{"compound": "PtTeSe4", "space_group": "No. 2", "system": "isolated sheet, 1 layer thick", "method": "optB88-vdW", "remark": "doubtful", "hole effective mass mh* harmonically averaged over directions [m_e]": 1.048}
{"compound": "Zn2ZrF8", "space_group": "No. 12", "method": "SCAN+rVV10", "remark": "doubtful", "hole effective mass mh* harmonically averaged over directions [m_e]": 2.531}
{"compound": "Ga2SiSe", "space_group": "No. 122", "method": "GGA-PBEsol", "hole effective mass mh* harmonically averaged over directions [m_e]": 0.167, "Voigt–Reuss–Hill shear modulus [GPa]": 33.28, "E_Hill [GPa]": 84.94, "elastic constant C11 [GPa]": 92.36, "elastic constant C12 [GPa]": 50.42, "elastic constant C13 [GPa]": 46.90}
{"compound": "Pb2GeO4", "space_group": "No. 26", "method": "r²SCAN", "hole effective mass mh* harmonically averaged over directions [m_e]": 1.063, "enthalpy of mixing ΔH_mix from the P42/mbc end members Pb3O4 and Ge3O4 [meV per atom]": 113.3}
{"compound": "ordered MoS0.6Se1.4", "space_group": "No. 8", "method": "r2SCAN+D3(BJ)", "hole effective mass mh* harmonically averaged over directions [m_e]": 0.857}
{"compound": "PbCdHg2Se4", "space_group": "No. 121", "method": "GGA-PBEsol", "hole effective mass mh* harmonically averaged over directions [m_e]": 0.768, "Voigt–Reuss–Hill shear modulus [GPa]": 4.83, "E_Hill [GPa]": 13.99, "elastic constant C11 [GPa]": 53.72, "elastic constant C12 [GPa]": 43.77, "elastic constant C13 [GPa]": 41.76}
{"compound": "K2HfF6", "space_group": "No. 189", "method": "HSE", "remark": "doubtful", "hole effective mass mh* harmonically averaged over directions [m_e]": 6.252}
{"compound": "ordered SnCdSTe0.25Se0.75", "space_group": "No. 42", "method": "r²SCAN", "hole effective mass mh* harmonically averaged over directions [m_e]": 0.408, "enthalpy of mixing ΔH_mix from the Pmmn end members SnCdSSe and SnCdSTe [meV per atom]": 2.426}
{"compound": "ordered In0.25Ga0.75Se", "space_group": "No. 8", "system": "isolated sheet, 2-layer slab", "method": "r2SCAN+D3(BJ)", "hole effective mass mh* harmonically averaged over directions [m_e]": 3.185}
{"compound": "KYTe4", "space_group": "P4/nbm", "method": "MS1", "hole effective mass mh* harmonically averaged over directions [m_e]": 0.360}
{"compound": "Cd4MgZn3O8", "space_group": "P1", "method": "mBJ", "hole effective mass mh* harmonically averaged over directions [m_e]": 1.010}
{"compound": "Bi3SbSe4Cl4", "space_group": "No. 8", "method": "r2SCAN+D3(BJ)", "hole effective mass mh* harmonically averaged over directions [m_e]": 0.926, "Voigt–Reuss–Hill shear modulus [GPa]": 9.73, "E_Hill [GPa]": 24.89, "maximum zone-centre phonon frequency ω_max of the modelled cell [cm-1]": 208.3, "enthalpy of mixing ΔH_mix from the P21/m end members SbSeCl and BiSeCl [meV per atom]": -3.844, "ν_VRH": 0.279}